Computed values

We ran DFT-HSE06 on substitutional O next to substitutional Be in cubic diamond (C) (charge -1, spin 1/2, about Cs symmetry, nucleus: C with 4 C at 1.49 to 1.55 Å, 1.49 Å from the atom with the most spin) and found that its principal ¹³C hyperfine value (smallest in size) is -25.7 MHz, its principal ¹³C hyperfine value (middle in size) is -28.1 MHz, its principal ¹³C hyperfine value (largest in size) is -29.4 MHz and its core-polarization part of the isotropic ¹³C hyperfine coupling is 3.45 MHz.
We ran DFT-HSE06 on O replacing C next to Ga replacing Si in 4H-SiC (4H polytype, charge 0, spin 1/2, on the hexagonal site of Si and the quasi-cubic site of C, about C1 symmetry, nucleus: C with 4 Si at 1.88 to 1.89 Å, 4.6 Å from the atom with the most spin) and found that its principal ¹³C hyperfine value (smallest in size) is 27.5 MHz, its principal ¹³C hyperfine value (middle in size) is 27.6 MHz, its principal ¹³C hyperfine value (largest in size) is 30.8 MHz and its core-polarization part of the isotropic ¹³C hyperfine coupling is -0.50 MHz.